DFT results

HfTiSi₂O₈ [I4̄m2], at 600 kelvin by DFT (r2SCAN) → median free path (heat carriers) 13 nm, median speed (heat carriers) 3.5 km/s, median lifetime (heat carriers) 3.2 ps
indium monoxide [I4/mmm], at 600 kelvin by DFT (r2SCAN) → median free path (heat carriers) 48 nm, median speed (heat carriers) 2.7 km/s, median lifetime (heat carriers) 17 ps